With r2SCAN, we obtain for an O₂ molecule at an interstitial site in amorphous InGaZnO with an In:Ga:Zn ratio of 2:1:3 (at a site beside a void where it rests at charge 0 as a triplet O2 molecule, with O bonded to no metal, and O bonded to Zn at 2.19 Å, Fermi level at the conduction band minimum, against O2 gas) (remark: a learned potential made the glass; not checked against measurements, and a related check on crystals missed; without dispersion; one site in one model) a defect formation energy E^f[X^q] for q = 0 of 0.79 eV, a defect formation energy E^f[X^q] for q = -1 of 0.11 eV and a defect formation energy E^f[X^q] for q = -2 of -0.23 eV. With r2SCAN+rVV10//rev-vdW-DF2, we obtain for Ru(CH₃C(CH₂)CHC(CH₂)CH₂) on the Ru(101̄5) surface (remark: the same calculation in rev-vdW-DF2 missed its lab check) a formation energy relative to Ru(s), CH₄(g) and H₂(g) of 4.74 eV. Calculations on chlorine substituting for oxygen in amorphous indium gallium zinc oxide (In:Ga:Zn = 1:4:1) (at an O site originally bonded to Ga at 1.82 Å, Zn at 1.96 Å, In at 2.08 Å, Fermi level at the conduction band minimum, against ½Cl2 and ½O2) with HISS (remark: a learned potential made the glass; not checked against measurements; one site in one model) yield a defect formation energy E^f[X^q] for q = +1 of 2.75 eV. Calculations on interstitial F in amorphous In-Ga oxide (In:Ga = 1:2) (at a site where it rests at charge -1 as a fluoride ion, with F bonded to Ga at 1.94 Å, In at 2.28 Å, Fermi level at the conduction band minimum, against ½F2) with DD-PBE0 (remark: a learned potential made the glass; not checked against measurements; one site in one model; includes a lasting rearrangement of the glass) yield a defect formation energy E^f[X^q] for q = -1 of -4.13 eV. Calculations on surface-bound CH₃NH on aluminum-terminated Al₃Ti(110) with RPBE//rev-vdW-DF2 (remark: the same calculation in rev-vdW-DF2 missed its lab check) yield an E_f [CH₄(g)/NH₃(g)/H₂(g) reference] of 0.50 eV. With RPBE, we obtain for an adsorbed tungsten atom on the (211) facet of bcc tungsten (in a larger cell of 165 sites, ideal cut) (remark: not checked against measurements) a ΔE_f (bulk reference) of 0.95 eV. With HSE06, we obtain for fluorine substituting for oxygen in amorphous indium gallium zinc oxide (In:Ga:Zn = 10:1:1) (at an O site originally bonded to In at 2.09 Å, In at 2.15 Å, In at 2.26 Å, In at 2.42 Å, Fermi level at the conduction band minimum, against ½F2 and ½O2) (remark: a learned potential made the glass; not checked against measurements; one site in one model) a defect formation energy E^f[X^q] for q = +1 of -1.41 eV. Calculations on adsorbed O atom on O-precovered Ir(111), precoverage 7.8 × 10¹⁴ cm⁻² (1.03 nm² cell) with RPBE//rev-vdW-DF2 (remark: the same calculation in rev-vdW-DF2 missed its lab check on clean surfaces) yield an E_f (vs. H₂O(g), H₂(g)) of 1.91 eV and a change in adsorption energy relative to the clean surface (positive = weaker binding) of 1.07 eV. With optB88-vdW//rev-vdW-DF2, we obtain for adsorbed CHCHC on Ni–Si-terminated NiSi(010) (lattice constants ordered b < a < c) (remark: the same calculation in rev-vdW-DF2 missed its lab check) an E_f (vs. CH₄(g), H₂(g)) of 3.06 eV. Calculations on surface-bound CH₂CC on silicon-terminated CoSi₂(111) with RPBE//rev-vdW-DF2 (remark: the same calculation in rev-vdW-DF2 missed its lab check) yield an E_f (vs. CH₄(g), H₂(g)) of 5.29 eV. With HISS, we obtain for one Cl atom replacing one O atom in amorphous In-Ga oxide (In:Ga atomic ratio 1:5) (at an O site originally bonded to Ga at 1.85 Å, Ga at 1.86 Å, In at 2.18 Å, Fermi level at the conduction band minimum, against ½Cl2 and ½O2) (remark: a learned potential made the glass; not checked against measurements; one site in one model) a defect formation energy E^f[X^q] for q = +1 of 2.76 eV. Calculations on CH₂N on Al/Ir-terminated IrAl(110) with RPBE//rev-vdW-DF2 (remark: the same calculation in rev-vdW-DF2 missed its lab check) yield an E_f [CH₄(g)/NH₃(g)/H₂(g) reference] of 1.90 eV.